- rutile lead(IV) oxide, Ga atom occupying a Pb lattice site (Ga_Pb), 1/8 substitution: GGA-PBEsol substitutional energy -0.5 eV
- ordered Sr0.2Ca0.8O in C2/m, (010) slab, d_slab = 6.8 Å: DFT-LDA theoretical electronic band gap 2.5 eV
- La4PtCu3 in Pmm2: r²SCAN+rVV10 ΔH_f -0.4 eV per atom
- ZrS2 in R-3m, sheet, 3 layers: DFT-LDA cleavage energy E_cl 0.2 J/m^2
- KNa3O2 in Imma: GGA-PBEsol (remark: doubtful) orientationally averaged effective hole mass (harmonic average) 4.744 m0
- Ti5Zn4Al in P4/mmm, (110) surface, 4.0 Å film: HSE work function Φ 3.9 eV
- MnFe7 in I4/mmm, (100) slab, d_slab = 5.9 Å: GGA-PBEsol (remark: doubtful) work function Φ 5.0 eV
- Sr4Te3 in R-3m, neutral Sr vacancy defect (Vac_Sr) (6-fold site), cell size N_atoms = 28: r²SCAN average outward displacement of the defect's nearest neighbors 0.053 Å, largest displacement magnitude among host-lattice atoms 0.216 Å
- ordered Sr1.5Ca0.5PdNiAs4 in Cm: GGA-PBEsol ΔH_f -0.8 eV per atom
- ordered BiOBr0.5I0.5, neutral I-on-Br antisite (I_Br) in a sheet, cell size N_atoms = 24: HSEsol (remark: doubtful) ionization potential 7.0 eV
- Ga2AlP3 in Pm, Si atom occupying an Al lattice site (Si_Al) (site 1 of 2), 1/4 substitution: r²SCAN substitutional energy 2.1 eV
- Ti6CSb2 in P-62m, Cl atom occupying a C lattice site (Cl_C), 1/6 substitution: SOGGA (remark: doubtful: it includes the strain energy of another functional's geometry) substitutional energy 0.7 eV
- infinite-layer CaCuO2, Rh atom occupying a Cu lattice site (Rh_Cu), 1/8 substitution: HSE (remark: doubtful: it includes the strain energy of another functional's geometry) substitutional energy -3.0 eV
- Ti4NiAl7 in Immm, (001) surface, 6.0 Å film: r²SCAN mean nearest-neighbour distance 2.677 Å, distance between the top and bottom atomic planes of the slab 3.954 Å, shortest interatomic distance 2.648 Å
- HfZr2 in P6/mmm: N12 N(E) within ~0.4 eV of E_F 0.909 states/eV per atom
- SrMg2Y in P4/mmm, (110) slab, d_slab = 13.9 Å: DFT-LDA N(E) within ~0.2 eV of E_F 1.312 states/eV per atom